{"formula": "Ru at the Rh(111)/Ti(0001) coincidence interface", "case": "one solute atom per 1.00 nm², matched at 16:13 surface cells, rotated by 13.9°, Ti strained by 1.6% and 1.6%", "xc": "GGA-PBEsol", "remark": "the same calculation in r2SCAN missed its lab check; an idealized interface, with no sites tried inside the Ti; a lower structure may exist; the conductor would break within itself first", "free-surface minus interface segregation energy per solute atom (Rice-Wang, negative = embrittling), with the solute on the Ti fracture surface [eV]": -0.36}